Calculated properties

- Rh in place of one Co atom 3.8 Å below the Co/Si-terminated CoSi2(110) surface: RPBE on rescaled rev-vdW-DF2 geometries (remark: the same calculation in rev-vdW-DF2 missed its lab check on pure metals) substitution energy (Rh taken from solid Rh, Co returned to ferromagnetic solid Co) -0.06 eV
- Br substituted for one Si atom 5.4 Å below the Si-terminated C49-TiSi₂(021) surface, a shortest, c intermediate, b longest axis: rev-vdW-DF2 (remark: this method missed its lab check on pure metals; the real surface would probably be partly covered by its own adatoms) substitution energy (Br taken from gaseous HBr minus ½ H2, Si returned to solid Si) 2.74 eV
- Sc in place of one Si atom 2.3 Å below the Mo/Si-terminated tetragonal MoSi2(110) surface: rev-vdW-DF2 (remark: this method missed its lab check on pure metals) substitution energy (Sc taken from solid Sc, Si returned to solid Si) 0.98 eV, segregation energy (from the like site 4.5 Å deep, negative if this site is favored) -0.08 eV
- silver in place of an tungsten atom in amorphous Ru₄₆W₂₈N₂₆, averaged over sites: RPBE on r2SCAN geometries (remark: not checked against measurements; a learned potential made the glass; only 2 sites gave a value) substitution energy (against bulk Ag and bulk W) 2.02 eV